Calculated properties

Ga3AlPAs3 (P3m1, trigonal), +1% biaxial strain in the (10-10) plane
functional: r2SCAN+D3(BJ)
CBM effective mass: 0.14 mₑ